amorphous form of InGaZnO₄, O atom (bonded to 1 Ga and 2 Zn; 3.92 Å from the defect) at an O vacancy holding one H (charge -1; as H on metal; the missing O was bonded to 2 In and 1 Zn; nearest metals In at 1.9 Å, Zn at 2.2 Å, In at 2.2 Å, Ga at 3.3 Å and Ga at 3.6 Å)
functional: LAK on r2SCAN geometries
remark: such values missed their lab check; a learned potential made the glass; it may ionize in a larger cell; metals trap two of the electrons, and in HSE06 such forms are almost never as stable as charge +1; includes a lasting rearrangement of the glass
quadrupole coupling C_Q of ¹⁷O: 4.32 MHz